Computed values

- MgAgAs-type PtTiGe, ε_biax = +1.6% in the (001) plane: PBEsol (remark: without LO-TO splitting) highest-frequency Γ mode without LO–TO splitting 250 1/cm
- TiNa2K2Te4 [C222], ε_biax = +2% in the (100) plane: MACE-MPA-0+D3(BJ) (machine-learned potential) (remark: without LO-TO splitting) highest-frequency Γ mode without LO–TO splitting 288 1/cm
- Cs3BrI2 [P-3m1]: PBEsol (remark: without LO-TO splitting) highest-frequency Γ mode without LO–TO splitting 84 1/cm
- chalcopyrite CdSiSb2: PBEsol (remark: without LO-TO splitting) highest-frequency Γ mode without LO–TO splitting 330 1/cm
- Mn [R-3m], ε_biax = -2% in the (0001) plane: MEAM (force field) (remark: without LO-TO splitting) highest-frequency Γ mode without LO–TO splitting 209 1/cm
- Pb3Sn3S2Se4 [P-3m1], +2.25% uniaxial strain along [1-100], other dimensions held: PET-OMAD-S (machine-learned potential) (remark: without LO-TO splitting) highest-frequency Γ mode without LO–TO splitting 206 1/cm
- Ca2SnGeSe4 [P2/m]: r2SCAN (remark: without LO-TO splitting) highest-frequency Γ mode without LO–TO splitting 220 1/cm
- TiWSi3C5 [P3m1], -1.6% axial strain in the [11-20] direction: r2SCAN (remark: without LO-TO splitting) highest-frequency Γ mode without LO–TO splitting 835 1/cm